Calculated properties

| formula | case | method | remark | shortest Si–O bond length [angstrom] | largest bond length d(Si–O) [angstrom] | Si(surface)-N(adsorbate) bond distance [angstrom] |
|---|---|---|---|---|---|---|
| a-SiO₂ with F coverage of 4.1 nm⁻² | surface Si atom (bonded to 4 O, and to N of the adsorbate; 1.4 Å below the adsorbate-free surface's top heavy atom) beside intact adsorbed HNMe2, coverage 0.69 per nm² | r2SCAN+rVV10 | one small patch, and a learned potential made the glass; the surface is metastable, as it has a lower form | 1.65 | 1.71 | 2.06 |